DFT results

Task: estimate the MACE-MPA-0 (machine-learned potential) result for monoclinic Ti3Nb2Cr2 (space group C2/m).
Answer: modulus of rigidity (Hill average) 25.03 GPa, E_VRH 70.74 GPa, ν_VRH 0.413, polycrystalline longitudinal sound velocity 5.091 km s⁻¹, transverse elastic wave velocity in the polycrystal 1.962 km s⁻¹ and θD^el 263.9 K

Q: What does r²SCAN give for triclinic BaAsP2 (space group P-1)?
A: The modulus of rigidity (Hill average) is 24.29 GPa, the E_VRH is 61.25 GPa, the ν_VRH is 0.261, the polycrystalline longitudinal sound velocity is 4.144 km s⁻¹ and the transverse elastic wave velocity in the polycrystal is 2.357 km s⁻¹.

Q: What does PET-MAD-S 1.6+D3(BJ) (machine-learned potential) give for BaAsBS4 (space group C2/m)?
A: The modulus of rigidity (Hill average) is 9.61 GPa, the E_VRH is 25.83 GPa, the ν_VRH is 0.344, the polycrystalline longitudinal sound velocity is 3.474 km s⁻¹, the transverse elastic wave velocity in the polycrystal is 1.696 km s⁻¹ and the θD^el is 194.2 K.

Q: What does N12 give for zinc-blende SrO (space group F-43m)?
A: The modulus of rigidity (Hill average) is 16.16 GPa, the E_VRH is 44.82 GPa, the energy relative to the rock-salt phase is 149.8 meV atom⁻¹, the transverse elastic wave velocity in the polycrystal is 2.000 km s⁻¹ and the θD^el is 242.8 K.
When SrO (Fm-3m) is measured, the Young's modulus is 142.3 GPa (300 K, Hill average of single-crystal elastic constants). When SrO (phase not stated) is measured, the transverse speed of sound is 3.584 km/s (80 K, Hill average of single-crystal elastic constants). When SrO (rock salt, Fm-3m) is measured, the shear modulus is 58.69 GPa (single crystal, 298 K, Hill average from single-crystal constants, ultrasonic pulse) and the Debye temperature is 446 K (calorimetric, from very high temperature heat capacity).

Q: What does r²SCAN give for monoclinic Cs2NiIClBr2 (space group Pm)?
A: The modulus of rigidity (Hill average) is 5.80 GPa, the E_VRH is 14.47 GPa, the ν_VRH is 0.246, the polycrystalline longitudinal sound velocity is 2.179 km s⁻¹ and the transverse elastic wave velocity in the polycrystal is 1.264 km s⁻¹.

Task: estimate the PET-MAD-S 1.6 (machine-learned potential) result for Ba3Ag2Bi4 (space group C2/m) (on the lattice of Ba3Ag2Sb4) (remark: doubtful: a control may not isolate what it is meant to, or may not be quite as described).
Answer: modulus of rigidity (Hill average) 7.92 GPa and E_VRH 21.65 GPa

Task: estimate the MACE-MPA-0 (machine-learned potential) result for tetragonal V2Co4PtGeSi4 (space group I4mm).
Answer: modulus of rigidity (Hill average) 72.09 GPa, E_VRH 194.7 GPa, C11 302.0 GPa, C12 167.0 GPa, C13 184.4 GPa and C33 272.1 GPa

Task: estimate the EAM (force field) result for tetragonal TiAg3 (space group P4/nmm).
Answer: modulus of rigidity (Hill average) 29.64 GPa, E_VRH 80.87 GPa, C11 150.9 GPa, C12 56.04 GPa, C13 89.58 GPa and C33 120.7 GPa

Task: estimate the GGA-PBEsol result for orthorhombic CdBe4S3Te2 (space group Imm2).
Answer: modulus of rigidity (Hill average) 38.82 GPa, E_VRH 98.72 GPa, ν_VRH 0.272, polycrystalline longitudinal sound velocity 5.331 km s⁻¹ and transverse elastic wave velocity in the polycrystal 2.986 km s⁻¹

Q: What does PET-OMat-S (machine-learned potential) give for CdGaBiSe (space group R3m)?
A: The modulus of rigidity (Hill average) is 17.33 GPa, the E_VRH is 45.03 GPa, the C11 is 64.39 GPa, the C12 is 25.62 GPa, the C13 is 21.41 GPa and the C33 is 70.71 GPa.

Q: What does SevenNet-l3i5 (machine-learned potential) give for monoclinic ordered La2Rh2Al0.5In0.5 (space group C2/m)?
A: The modulus of rigidity (Hill average) is 11.08 GPa, the E_VRH is 31.79 GPa, the ν_VRH is 0.434, the polycrystalline longitudinal sound velocity is 3.466 km s⁻¹, the transverse elastic wave velocity in the polycrystal is 1.181 km s⁻¹ and the θD^el is 140.2 K.

Task: estimate the PET-OMat-S (machine-learned potential) result for orthorhombic Ce3Pt4Ge2Si2 (space group Immm).
Answer: modulus of rigidity (Hill average) 37.85 GPa, E_VRH 102.2 GPa, ν_VRH 0.349, polycrystalline longitudinal sound velocity 3.914 km s⁻¹, transverse elastic wave velocity in the polycrystal 1.883 km s⁻¹ and θD^el 232.8 K

Task: estimate the PET-MAD-S 1.6+D3(BJ) (machine-learned potential) result for hexagonal Ga5C3N (space group P63mc) (on the lattice of Al5C3N).
Answer: modulus of rigidity (Hill average) 113.8 GPa, E_VRH 291.6 GPa, C11 382.7 GPa, C12 162.8 GPa, C13 117.7 GPa and C33 430.2 GPa

Task: estimate the SevenNet-0 (machine-learned potential) result for trigonal Mg3Zn3Se5Te (space group P3m1).
Answer: modulus of rigidity (Hill average) 17.30 GPa, E_VRH 46.24 GPa, C11 71.25 GPa, C12 38.08 GPa, C13 31.01 GPa and C33 82.37 GPa

Task: estimate the PET-MAD-S 1.6 (machine-learned potential) result for rhombohedral B3Al5As3Bi5 (space group R3m).
Answer: modulus of rigidity (Hill average) 33.66 GPa, E_VRH 84.78 GPa, C11 98.34 GPa, C12 31.19 GPa, C13 35.43 GPa and C33 134.0 GPa

Task: estimate the GGA-PBEsol result for trigonal TiPd2O6 (space group P-31m) (on the lattice of ZrPd2O6).
Answer: modulus of rigidity (Hill average) 90.57 GPa, E_VRH 226.1 GPa, C11 294.3 GPa, C12 99.42 GPa and C13 101.7 GPa